Calculated properties

r²SCAN predicts that Ca4Sn2S3O5 (Pm) (-1% biaxial strain in the (001) plane) has a theoretical band gap of 1.2 eV.
GGA-PBEsol predicts that tetragonal ZrY2O2 (I4/mmm, tetragonal) has a density of 4.725 g/cm³, a mean distance to the nearest neighbour of 2.499 Å, a lattice constant a of 3.741 Å, a lattice constant c of 15.12 Å and a mean distance from the Y site to its 4 nearest neighbours of 2.188 Å.
SevenNet-0 (machine-learned potential) gives monoclinic Al3Co3Nb2TaLi3 (Cc, monoclinic) a volume of 14 Å³/atom.
r²SCAN predicts that tetragonal NiPdScCd (P42/mmc, tetragonal) has a volume of 16 Å³/atom.
r²SCAN gives cubic IrMnHfGe (F-43m, cubic) a volume of 15 Å³/atom.
HLE16 predicts that monoclinic ZrPbSi2O7 (C2, monoclinic) (remark: doubtful) has an electron effective mass of 6.31 m_e.
SevenNet-0 (machine-learned potential) predicts that HfZr3Sb2As2 (P3m1) has a bulk modulus of 96 GPa.
GGA-PBEsol gives SrTi3O7 (P21/m) (-2% uniaxial strain along [100]) an electron effective mass of 1.68 m_e.